compound & symmetry & theory & optical refractive index & optical anisotropy Δn \\
\hline
lithium molybdate & No. 121 & r2SCAN, of the electrons alone, at long wavelengths & 1.678 & 0.074 \\
ZnBa2TeO6 & No. 225 & r2SCAN, of the electrons alone, at long wavelengths & 2.070 & 0.000 \\
Li3H2F & No. 63 & r2SCAN, of the electrons alone, at long wavelengths & 1.632 & 0.115 \\
Ti2ScNaO6 & No. 11 & HSE06, of the electrons alone, at long wavelengths & 2.264 & 0.036 \\